First-principles data

Cs3TaO4 (Imm2)
functional: HSE06 hybrid DFT
remark: doubtful
direction-averaged hole mass mh (harmonic mean): 4.957 m_e

monoclinic FeNbO4 (P2/c), +2% biaxial strain in the (001) plane
functional: r2SCAN meta-GGA
remark: doubtful
direction-averaged hole mass mh (harmonic mean): 1.101 m_e

orthorhombic Cd4OS3 (Pmn2_1), +3% uniaxial strain along [100]
functional: DFT (PBEsol)
direction-averaged hole mass mh (harmonic mean): 0.284 m_e
ΔE vs. the undeformed cell: 2.900 meV atom⁻¹
applied uniaxial stress (σ > 0 for tension): 1.411 GPa

α-N (Pa-3), +1.5% shear strain between [001] and [110]
functional: HSE06+D3(BJ)
remark: doubtful
direction-averaged hole mass mh (harmonic mean): 8.635 m_e

Co2BiAsS2 (P21)
functional: PBEsol+U
direction-averaged hole mass mh (harmonic mean): 0.320 m_e

monoclinic Ta2Lu3Y3O14 (C2)
functional: r2SCAN+rVV10
direction-averaged hole mass mh (harmonic mean): 1.760 m_e

orthorhombic ordered PbS0.75Se0.25 (Amm2)
functional: DFT-LDA
direction-averaged hole mass mh (harmonic mean): 0.182 m_e

cubic RuMg2H6 (Fm-3m), at 6 GPa
functional: DFT (PBEsol)
remark: doubtful: two programs disagree under PBEsol
direction-averaged hole mass mh (harmonic mean): 8.359 m_e